compound, space group, method, shear elastic modulus [GPa], elastic modulus (E) [GPa]
intermetallic BaHgPb, #187, r²SCAN, 18, 46